Computed values

LiCrCl2F [C2/c] was studied in r2SCAN+U (remark: the magnetic order is undecided), where its net magnetic moment μ equals 0.0 μ_B/atom.

Within r2SCAN+U, FeCrCl4 [#2] is found to have a largest site-resolved magnetic moment of 3.59 Bohr magnetons, a μ_0M_s of 0.00 T and an energy of the lowest non-ferromagnetic order relative to the ferromagnetic state of -9 meV per magnetic atom.